Computed values

Q: What does r2SCAN+rVV10 give for gallium-doped Hf0.25Zr0.75O2, monoclinic P21/c polymorph, 12.5% cation-site substitution, 3.12% of O sites vacant as compensation (zero pressure, one Zr21Hf7Ga4O62 SQS) (remark: not checked against measurements)?
A: The mean optical dielectric constant is 4.66.

Q: What does r2SCAN+rVV10//rev-vdW-DF2 give for the reaction NiCp2* → Ni(Cp)* + (Cp)* on Ni/Si-terminated NiSi(111) precovered with 5.2 Cl per nm² (simulation cell of 1.54 nm² in the surface plane) (remark: the same calculation in rev-vdW-DF2 missed its lab check on clean surfaces' barriers; the layer rearranges into a higher form than its reference, and a lower one may exist; the search may have missed a lower arrangement of the layer; DFT didn't follow the whole path; the clean surface's value is doubtful)?
A: The ETS(covered) − ETS(clean), both relative to the gas phase is 0.86 eV.

Q: What does PBEsol give for the band of the skeletal bend at N bonded to two C and Hf (mixed with the skeletal bend at Hf bonded to three N and two O; bend of OH bonded to Hf and Si; the 3rd highest in wavenumber of 3 such; one mode per cell) at the reacting site after the step O-H* + Hf(NEt2)4 → O-Hf(NEt2)3* + HNEt2 on α-cristobalite SiO2(101) surface with 4.9 single silanol groups per nm² (lateral cell size 1.6 nm²) (remark: not checked against measurements; the product may have lower forms)?
A: The IR intensity per cell with the field normal to the surface is 0.0 km/mol.

Task: estimate the HSE06 ΔSCF on r2SCAN geometries result for a hydroxyl's O at interstitial H (charge -1; with two electrons trapped on metals) in amorphous indium gallium zinc oxide with an atomic ratio of In:Ga:Zn = 1:4:1 (remark: a learned potential made the glass; without the cell's charged background, about 0.2 eV higher per unit of positive charge; some sites may ionize in a larger cell; some sites aren't minima in HSE06; most sites include a lasting rearrangement of the glass; most sites are probably less stable than at charge +1).
Answer: mean O 1s core-level binding-energy shift over the 4 sites bonded to 1 In, 1 Ga and 1 Zn (relative to the O mean in the defect-free film) 0.97 eV

Q: What does ωB97M-V//r2SCAN+rVV10 give for the Cl2/m-ZrO2(-111) adsorption system, fluorinated surface with 18.0 fluorine atoms/nm² (molecular adsorption, coverage 0.75 nm⁻²) (remark: not checked against measurements; the surface is metastable, as it has a lower form)?
A: The adsorption energy, defined as E(adsorbate/surface) − E(surface) − E(free adsorbate) is -0.37 eV.

Q: What does PBEsol ΔSCF on r2SCAN+rVV10 geometries give for a surface Si atom (bonded to Si, and to 3 F of the adsorbate; 2.3 Å above the adsorbate-free surface's top heavy atom) beside reacted ClF3 (split into Cl (on Si) and 3 × F (on Si)) on Si(110), with one H on each top Si atom (coverage 0.80 per nm²) (remark: other products may be lower)?
A: The binding energy Eb of the silicon 2p3/2 level with respect to the vacuum level of the surface without adsorbates (calibrated to one measured line) is 107.30 eV and the Si 2p3/2 relative binding energy (substrate line set to zero) is 3.28 eV.

Task: estimate the r2SCAN+rVV10 result for the band of the antisymmetric N-H stretch of NH2 bonded to Hf (the higher in wavenumber of 2 such; one mode per cell) at the reacting site after the step N-HfCl2(NH2)* + NH3 → N-HfCl(NH2)2* + HCl (earlier: HfCl4 binds at N-H and loses Cl as HCl, then NH3 replaces the grafted group's Cl with NH2, releasing HCl) on β-Si3N4(0001) with NH2 and NH coverages of 6.0 and 6.0 nm⁻² (lateral cell size 1.5 nm²) (remark: the product may have lower forms).
Answer: ⟨d⟩ of the stretching bonds 1.012 angstrom and interatomic force constant along the bond axis, from the Cartesian Hessian 41.7 eV/Å²

Task: estimate the DD-PBE0 on HSE06 geometries result for a defect pair of a fluorine-for-oxygen substitution and a carbon-for-oxygen substitution (F(O)–C(O)) in HfZrO4 (hafnium zirconate) (Pc) (polar orthorhombic phase, Hf and Zr in alternate (001) planes, charge -2, spin 1/2, on the O site with 1 Hf and 2 Zr at a mean 2.11 Å and the O site with 2 Hf and 2 Zr at a mean 2.19 Å, about C1 symmetry, nucleus: Zr with 6 O at 2.11 to 2.43 Å and 1 F at 2.14 Å, with the most spin).
Answer: Voronoi atomic spin population ρ 0.409 electrons

Task: estimate the r2SCAN ΔSCF on r2SCAN+rVV10 geometries result for a Hf atom (in C9H17HfN2; bonded to 2 N and 5 C, and to Ge of the surface) of reacted HfCp(NMe2)3 (split into C9H17HfN2 (on Ge) and C2H6N (on Si)) on Si0.5Ge0.5(100)-p(2×2) (clean, asymmetric-dimer model) (adsorption density 0.82 nm⁻²) (remark: not checked against measurements; one random arrangement of the alloy; other products may be lower; less sure for a transition metal in a compound).
Answer: binding-energy shift of the Hf 4f7/2 photoemission line relative to the Hf site bonded to 3 N and 5 C in the gas-phase HfCp(NMe2)3 precursor 0.05 eV, initial-state part of the Hf 4f7/2 shift (relative to Hf bonded to 3 N and 5 C in gaseous HfCp(NMe2)3) 1.62 eV and final-state (screening) part of the Hf 4f7/2 shift (relative to Hf bonded to 3 N and 5 C in gaseous HfCp(NMe2)3) -1.57 eV

Task: estimate the G0W0@ωB97X-D3(BJ)//ωB97X-D3(BJ) result for gaseous HfCl3(Me-amd) (name: trichloro(N,N'-dimethylacetamidinato)hafnium) (remark: not checked against measurements).
Answer: binding energy of the occupied level numbered 7 from the HOMO, degenerate sets counted once 12.4 eV, binding energy of the occupied level numbered 8 from the HOMO, degenerate sets counted once 12.7 eV, binding energy of the occupied level numbered 9 from the HOMO, degenerate sets counted once 12.8 eV, binding energy of the occupied level numbered 10 from the HOMO, degenerate sets counted once 13.2 eV, binding energy of the occupied level numbered 11 from the HOMO, degenerate sets counted once 14.4 eV and binding energy of the occupied level numbered 12 from the HOMO, degenerate sets counted once 14.9 eV

Task: estimate the r2SCAN on r2SCAN+rVV10 geometries result for one triplet O2 molecule in La2Si2O7 in non-crystalline form (at one cell's bottleneck, in a ring of 2 La, 2 Si and 4 O atoms, centred 2 Å from the nearest atom of the undisturbed glass, closest contact O to O 2.37 Å) (remark: not checked against measurements; a learned potential made the glass; bonds of the glass change; the search can miss sites where the gas takes an electron or reacts; a lower path may be missing).
Answer: activation energy for permeation, from the gas phase to the top of the easiest path through the glass 2.09 eV and diffusion activation energy ED (maximum along the most favourable pathway through the glass, measured from the most stable site) 1.68 eV

Q: What does LAK with a full core hole on r2SCAN geometries give for an O atom (neighbours In at 2.06 Å (which has 6 O), In at 2.10 Å (5 O), In at 2.15 Å (6 O)) in amorphous indium zinc oxide with an atomic In:Zn ratio of 2:1 (defect-free, melt-quenched sample 1, broadened by 1 eV, energy scale aligned to the experimental peak of ZnO) (remark: such values missed their lab check; a learned potential made the glass)?
A: The photon energy at which the O K-edge absorption cross section first reaches 0.25 Mb is 530.98 eV, the E_centroid (O K-edge XAS, 528–548 eV) is 538.21 eV, the oxygen K-edge absorption peak energy (1st of 3 peaks) is 532.9 eV, the position of the 2nd of 3 oxygen K-edge absorption peaks is 536.2 eV and the O K-edge absorption peak energy (3rd of 3 peaks) is 539.2 eV.

Q: What does rev-vdW-DF2 give for an ordered monolayer of the thiol C10H5F17S (R-SH → RS* + ½ H2, R = 1H,1H,2H,2H-perfluorodecyl) on bare Ir(111) (2.62 molecules per nm², 1 per cell) (remark: not checked against measurements)?
A: The substrate workfunction (WF) before SAM deposition is 5.79 eV.

Q: What does RPBE//r2SCAN+rVV10 give for a neutral P atom on Si's site in clean Si(001)-2×1, strained by +1.5% in its plane (periodic cell with a 2.44 nm² cross section) (remark: r2SCAN+rVV10 missed its lab check; the reference's carrier lies at the surface, so it depends on that one's depth)?
A: The segregation energy from the ninth atomic layer to the top atomic layer (negative if favourable) is -0.96 eV, the segregation energy from the ninth atomic layer to the second atomic layer, negative if favorable is -0.36 eV, the segregation energy from the ninth atomic layer to the third atomic layer (between the dimer rows), negative if favorable is 0.01 eV, the segregation energy from the ninth atomic layer to the third atomic layer (under a dimer row), negative if favorable is -0.44 eV, the E_seg from layer 9 to layer 4 between dimer rows, negative if favourable is -0.05 eV and the E_seg(9→4, under a dimer row), negative if favourable is -0.47 eV.

Task: estimate the HSE06 result for Al on Ga's site next to Be on Ga's site in wurtzite GaN (P63mc) (net spin 1 μB at charge 0 and 0 μB at charge -1) (remark: such energies were too low in their lab check).
Answer: Eem for electron capture at q = 0 (vertical, if radiative) 1.59 eV and vertical valence-band-to-defect transition energy, initial charge 0 1.62 eV

Q: What does PBEsol at r2SCAN's lattice give for Si on Ge's site next to a vacancy of O in rutile GeO2 (P42/mnm) (charge 0, C2v symmetry, local vibrational mode: the highest of 2, mainly a stretch of O-Si) (remark: its lab check passed, but had no case like this)?
A: The harmonic vibrational frequency is 900 1/cm.

Task: estimate the HSE06 ΔSCF on r2SCAN geometries result for an O atom (neighbours Ga at 1.80 Å (which has 4 O), Ga at 1.98 Å (5 O), In at 2.29 Å (6 O); 2.59 Å from the defect) at an O vacancy holding one H (charge +1; as H on metal; the missing O was bonded to 1 In and 3 Ga; nearest metals Ga at 1.9 Å, Ga at 1.9 Å, Ga at 2.4 Å, In at 2.7 Å and Ga at 3.2 Å) in amorphous indium gallium oxide with an atomic In:Ga ratio of 1:2 (remark: not checked against measurements; a learned potential made the glass; without the cell's charged background, about 0.2 eV higher per unit of positive charge).
Answer: O 1s core-level binding energy shift relative to the O average in the defect-free film 0.12 eV

Q: What does DD-PBE0 on HSE06 geometries give for a defect pair of an oxygen vacancy defect and a zirconium-for-lanthanum substitution (Vac(O)–Zr(La)) in A-type lanthanum sesquioxide (charge 0, spin 1/2, on the O site with 4 La at a mean 2.39 Å, about Cs symmetry, nucleus: La with 7 O at 2.37 to 2.77 Å, 5.04 Å from the atom with the most spin) (remark: hardly checked against measurements for such a metal; this charge is never the stable one; the orbital term is left out, and may be large; the isotropic part lacks core polarization)?
A: The ¹³⁹La Fermi contact hyperfine coupling is -8.43 MHz and the ¹³⁹La dipolar hyperfine term A_dip (A∥ = A_iso + 2A_dip) is 1.97 MHz.

Task: estimate the r2SCAN+rVV10//rev-vdW-DF2 result for the dissociation of adsorbed CH3OH into adsorbed CH3O and H on Ru(0001) with 1.9 preadsorbed Cp ligands per nm² (simulation cell of 1.59 nm² in the surface plane) (remark: the same calculation in rev-vdW-DF2 missed its lab check on clean surfaces' barriers).
Answer: ETS − EIS, with the adsorbed reactant as initial state 0.54 eV and Ea,rev (from separately adsorbed products) 1.30 eV

Task: estimate the r2SCAN+rVV10 on rescaled PBEsol geometries result for the open [11-2] step on the (111) surface of cubic Ni (nickel) (Fm-3m) (obtained from the unreconstructed stepped (354) surface with single-layer steps and 9.8 Å terraces) (remark: this method missed its lab check).
Answer: E_step per period along the step 885 meV and step formation energy β per unit length 208.3 meV/Å

Task: estimate the r2SCAN-D4/SMD//B3LYP-D4 result for H3PO4-mediated Si–O bond scission in the SiO2 model cluster Si(OSiH3)F2-OSiH3 in water (associative pathway, 6 additional explicit waters, etchant concentration 1 mol/L) (remark: this method missed its lab check).
Answer: Gibbs free energy of the product complex relative to the separated reactants at 25 °C 40.1 kJ mol⁻¹

Q: What does HSE06 give for substitutional oxygen (O(C)) in cubic diamond (carbon) (net magnetization 1 μB (q = -1), 0 μB (q = -2)) (remark: such barriers missed their lab check, and real ones can be far lower)?
A: The Eb,n (classical, CC diagram, q = -1 before capture) is 0.00 eV and the ΔEb for e⁻ capture (Marcus), initial charge state -1 is 0.00 eV.

Q: What does rev-vdW-DF2 give for an ordered monolayer of the thiol C12H23F3S (R-SH → RS* + H*, R = 12,12,12-trifluorododecyl, H* on a surface anion) on bare rutile SnO2(110) (2.33 molecules per nm², 1 per cell) (remark: this kind of calculation missed its lab check; sensitive to the slab's thickness; such changes were mostly too negative)?
A: The surface-dipole contribution to the work function change on coating (vacuum-level step, no band bending) is -0.91 eV.

Task: estimate the LAK on r2SCAN geometries result for an In atom (bonded to 5 O at 2.05 to 2.20 Å) in amorphous indium gallium zinc oxide with an atomic ratio of In:Ga:Zn = 2:1:1 (sample 8, generated by quenching, no defect introduced) (remark: such values missed their lab check, which had only other elements; a learned potential made the glass; the sign means little, as η is near 1).
Answer: ¹¹⁵In quadrupolar coupling constant C_Q -281 MHz